Computed values

compound & system & theory & remark & Gibbs energy barrier at 25 °C (largest rise from the reactants or any minimum reached first) [kJ/mol] & log10 of the Eyring rate per bond in s⁻¹ (25 °C, in pure water) \\
\hline
the aqueous cleavage of the Si-Si bond of Si(OH)3-SiH3 (a cluster model of silicon) by water & 1 further explicit water, in pure water, associative path & ωB97M-V/SMD//B3LYP-D4 & this method missed its lab check & 112.5 & -6.9 \\